Calculated properties

1. amorphous In-Zn-O with In:Zn = 1:1, O atom (bonded to 3 In and 1 Zn at 1.95 to 2.21 Å), defect-free quenched configuration #6: HSE06 on r²SCAN geometries (remark: such values missed their lab check; a learned potential made the glass) ¹⁷O quadrupolar coupling constant C_Q 1.87 MHz
2. amorphous Ga-Zn oxide (Ga:Zn = 5:1), O atom (bonded to 2 Ga and 1 Zn at 1.80 to 2.06 Å), defect-free, quenched sample 4: r²SCAN (remark: such values missed their lab check; a learned potential made the glass) ¹⁷O quadrupolar coupling constant C_Q 4.69 MHz, η (EFG) 0.67